- A15 V3Sn (Pm-3n), -1.5% biaxial strain in the (111) plane, other dimensions held: HSE12s density of electronic states g(E) within roughly 0.2 eV on either side of the Fermi level 0.809 states/eV per atom, strain-induced change in total energy 8.113 meV atom⁻¹, average of the two in-plane principal stresses (tension taken as positive) -6.091 GPa
- rhombohedral IrNi₂AgO₆ (R3, No. 146): r2SCAN (remark: doubtful) density of electronic states g(E) within roughly 0.2 eV on either side of the Fermi level 0.581 states/eV per atom, spin polarisation of the electronic states near the Fermi level -10.39 %, largest atomic spin magnetic moment 1.437 μ_B
- monoclinic W₂ReSSe₅ (Cm, No. 8): rev-vdW-DF2 density of electronic states g(E) within roughly 0.2 eV on either side of the Fermi level 0.405 states/eV per atom
- cubic Re₃Ir (Pm3̄m, No. 221), -1% (001) biaxial strain: MN12-L density of electronic states g(E) within roughly 0.2 eV on either side of the Fermi level 0.691 states/eV per atom, ⟨vF⟩ 5.785 10⁵ m/s
- tetragonal Fe₂Pt₅Zn (I4/mmm, No. 139), using the Fe₂Ni₅Zn cell parameters: HSE06 density of electronic states g(E) within roughly 0.2 eV on either side of the Fermi level 0.358 states/eV per atom, spin polarisation of the electronic states near the Fermi level 6.55 %, largest atomic spin magnetic moment 3.044 μ_B
- trigonal Nb₂ZrSeTe₅ (P3m1, No. 156), under biaxial strain of +2.4% in the (0001) plane, other dimensions fixed: r²SCAN+D3(BJ) density of electronic states g(E) within roughly 0.2 eV on either side of the Fermi level 0.653 states/eV per atom, average of the two in-plane principal stresses (tension taken as positive) 2.476 GPa
- tetragonal TiTa₅Al₂ (P4̄m2, No. 115): HSE06 density of electronic states g(E) within roughly 0.2 eV on either side of the Fermi level 0.993 states/eV per atom
- CaZn2Bi2 (P-3m1): PBEsol density of electronic states g(E) within roughly 0.2 eV on either side of the Fermi level 0.075 states/eV per atom
- orthorhombic Pt₂FeNi (Imm2, No. 44): HSEsol density of electronic states g(E) within roughly 0.2 eV on either side of the Fermi level 0.308 states/eV per atom, spin polarisation of the electronic states near the Fermi level -18.32 %, largest atomic spin magnetic moment 3.533 μ_B
- tetragonal ScCo₂Ga₂ (I4/mmm, No. 139): HSE06 density of electronic states g(E) within roughly 0.2 eV on either side of the Fermi level 0.412 states/eV per atom
- monoclinic Ca₂Cu₃PdGe₂P₂ (C2, No. 5), under biaxial strain of +2.4% in the (001) plane, other dimensions fixed: BEEF-vdW density of electronic states g(E) within roughly 0.2 eV on either side of the Fermi level 0.269 states/eV per atom
- hexagonal Ti₅W (P6/mmm, No. 191): HSE06 density of electronic states g(E) within roughly 0.2 eV on either side of the Fermi level 0.587 states/eV per atom
- Pt3Ni (P63/mmc), at 8 GPa: vdW-DF-cx density of electronic states g(E) within roughly 0.2 eV on either side of the Fermi level 1.734 states/eV per atom, spin polarisation of the electronic states near the Fermi level -40.09 %, largest atomic spin magnetic moment 0.565 μ_B
- monoclinic Ni₂CuS₆ (C2/m, No. 12), using the Ni₂CuSe₆ cell parameters: r²SCAN+rVV10 density of electronic states g(E) within roughly 0.2 eV on either side of the Fermi level 0.375 states/eV per atom
- hexagonal TiMoAs (P6̄2m, No. 189): PBEsol density of electronic states g(E) within roughly 0.2 eV on either side of the Fermi level 0.396 states/eV per atom
- cubic RhGe₂ (Fm3̄m, No. 225): r2SCAN density of electronic states g(E) within roughly 0.2 eV on either side of the Fermi level 0.384 states/eV per atom, ⟨vF⟩ 7.883 10⁵ m/s, isotropic shear modulus μ (Hill approximation) 18.54 GPa, Hill Young's modulus EH 53.26 GPa, single-crystal elastic constant C11 159.2 GPa, single-crystal elastic constant C12 130.1 GPa